Formula; Symmetry; Case; Method; Remark; Result
CrB-type ScSi; -; +3% biaxial strain parallel to (100), zero out-of-plane strain; WC; -; "density of states within about 0.2 eV of the Fermi energy 0.576 states/eV per atom; mean Fermi speed 4.010 10⁵ m/s; total energy per atom referenced to zero strain 24.86 meV per atom; average in-plane stress (tensile positive) 6.868 GPa"
monoclinic VSnSe2Te2; P2/m, No. 10; -; MGGAC; not the ground state; "density of states within about 0.2 eV of the Fermi energy 0.364 states/eV per atom; degree of spin polarisation around EF 1.73 %; largest local magnetic moment (spin contribution) 1.713 μB"
MoMn2Al5; I4/mmm; -4.5% uniaxial strain along [100], other dimensions held; r²SCAN; -; "density of states within about 0.2 eV of the Fermi energy 0.431 states/eV per atom; degree of spin polarisation around EF 17.12 %; largest local magnetic moment (spin contribution) 2.656 μB; total energy per atom referenced to zero strain 19.94 meV per atom; uniaxial normal stress (compression negative) -10.50 GPa"
cubic NbMoRuCo; F-43m, No. 216; -; DFT-LDA; -; "density of states within about 0.2 eV of the Fermi energy 1.524 states/eV per atom; mean Fermi speed 1.921 10⁵ m/s; degree of spin polarisation around EF -19.59 %; largest local magnetic moment (spin contribution) 0.211 μB"
tetragonal In3AlSb4; P4/mmm, No. 123; -; HSE; doubtful; density of states within about 0.2 eV of the Fermi energy 0.462 states/eV per atom
monoclinic PdCrS4; P2/m, No. 10; -; rev-vdW-DF2; -; "density of states within about 0.2 eV of the Fermi energy 0.457 states/eV per atom; degree of spin polarisation around EF 57.20 %; largest local magnetic moment (spin contribution) 2.398 μB"
Ti4NbN4; I4/m; -; rev-vdW-DF2; -; density of states within about 0.2 eV of the Fermi energy 0.498 states/eV per atom
ScInGe; Cmcm; -; WC; -; density of states within about 0.2 eV of the Fermi energy 0.415 states/eV per atom
tetragonal UCuP2; I4/mmm, No. 139; +4.5% biaxial strain parallel to (001), zero out-of-plane strain; HSE12s; -; "density of states within about 0.2 eV of the Fermi energy 0.194 states/eV per atom; degree of spin polarisation around EF 18.90 %; largest local magnetic moment (spin contribution) 1.899 μB"
hexagonal TaWIr6; P-6m2, No. 187; -; optB88-vdW; -; density of states within about 0.2 eV of the Fermi energy 0.483 states/eV per atom
cubic Co3BSn; Pm-3m, No. 221; shear strain of +1.5% between the [001] and [110] directions; DFT-LDA; -; "density of states within about 0.2 eV of the Fermi energy 0.636 states/eV per atom; total energy per atom referenced to zero strain 0.560 meV per atom; shear stress 1.086 GPa"
hexagonal Ta4InC2As; P-6m2, No. 187; -; r2SCAN+SOC; -; density of states within about 0.2 eV of the Fermi energy 0.361 states/eV per atom
Hf3NbCN3; Amm2; -; HSE; -; "density of states within about 0.2 eV of the Fermi energy 0.252 states/eV per atom; modulus of rigidity (Hill average) 175.6 GPa; Young's modulus E in the Hill approximation 435.8 GPa; Hill-averaged Poisson ratio 0.241; longitudinal wave velocity of the polycrystalline aggregate 6.475 km s⁻¹; aggregate shear-wave velocity VS 3.782 km s⁻¹"
tetragonal Sr2HfNiO6; P4/mmm, No. 123; -2.25% (110) biaxial strain; MS0; doubtful: the average over energy may be far from the value at the Fermi level itself, and can even change the other way; density of states within about 0.2 eV of the Fermi energy 0.312 states/eV per atom
tetragonal EuNiSi3; I4mm, No. 107; with the lattice vectors of EuNiGe3; BEEF-vdW; -; "density of states within about 0.2 eV of the Fermi energy 0.560 states/eV per atom; degree of spin polarisation around EF 40.68 %; largest local magnetic moment (spin contribution) 6.504 μB"
tetragonal Ga3PBi2; P4/mmm, No. 123; with the lattice vectors of In3PBi2; DFT-LDA; -; density of states within about 0.2 eV of the Fermi energy 0.510 states/eV per atom
Y4HfAu5; P4/mmm; -; DFT-LDA; doubtful; density of states within about 0.2 eV of the Fermi energy 0.812 states/eV per atom
cubic Na2LiNiH6; Fm-3m, No. 225; at 9 gigapascals; r2SCAN+rVV10; -; density of states within about 0.2 eV of the Fermi energy 0.249 states/eV per atom
orthorhombic Ti2W5; Fmmm, No. 69; -0.75% (001) biaxial strain; GGA-PBEsol; -; "density of states within about 0.2 eV of the Fermi energy 0.887 states/eV per atom; total energy per atom referenced to zero strain 2.559 meV per atom; average in-plane stress (tensile positive) -3.365 GPa"
tetragonal Y2Pt5P2; P4/mmm, No. 123; -; r²SCAN; doubtful; density of states within about 0.2 eV of the Fermi energy 0.290 states/eV per atom
hexagonal Sc3O; P6322, No. 182; +1.5% biaxial strain parallel to (0001), zero out-of-plane strain; v2-sregTM; -; density of states within about 0.2 eV of the Fermi energy 1.384 states/eV per atom
PuAl2; Fd-3m; -; GGA-PBEsol; "not the ground state; doubtful: the average over energy may be far from the value at the Fermi level itself, and can even change the other way"; density of states within about 0.2 eV of the Fermi energy 1.926 states/eV per atom
FeBr4; I-42m; -; r2SCAN+D3(BJ); -; "density of states within about 0.2 eV of the Fermi energy 0.831 states/eV per atom; degree of spin polarisation around EF 95.98 %; modulus of rigidity (Hill average) 3.00 GPa; Young's modulus E in the Hill approximation 8.32 GPa; c11 15.02 GPa; c12 9.00 GPa"
rhombohedral ZrMnZn3Hg; R3m, No. 160; +2.4% uniaxial deformation along [0001]; MVS; -; "density of states within about 0.2 eV of the Fermi energy 0.597 states/eV per atom; degree of spin polarisation around EF -20.63 %; largest local magnetic moment (spin contribution) 3.768 μB"